With optB88-vdW, we obtain for Cu2Al intermetallic (space group I4/mmm, tetragonal) a density of states within about 0.2 eV of the Fermi level of 0.258 states/eV per atom and a mean Fermi velocity of 10.11 10⁵ m/s.